r²SCAN+rVV10 gives the reaction NH2N(CH3)2(g) → NH2* + N(CH3)2* (dissociative adsorption; NH2 goes to the N atom and N(CH3)2 to the Al atom) at two top atoms that face each other across a trough (bare Al and bare N) on clean AlN(10-10) (1.23 nm² cell) (remark: charges from the smooth valence density) a Bader charge Q<sub>B</sub> (reacting Al, TS) of 2.43 e.
r²SCAN+rVV10 gives the etch step *Ni + *Br → NiBr(g) (the Ni is an adatom, and takes Br from the terrace) on NiAl(110) bearing 1.1 Br per nm² on the terrace (0.92 nm² cell) a TS Bader partial charge on the reacting Al atom of 1.91 e and a TS Bader partial charge on the reacting Br atom of -0.65 e.